DFT-PBEsol gives orthorhombic Bi1 Cs1 Li2 (Pmmn, #59) a volume of 32.5 Å3/atom.
LDA+U predicts that Gd3CuO6 (P-1) has a m$_h$* (harmonic average over directions) of 1.177 mₑ and a largest atomic spin magnetic moment of 6.906 μB.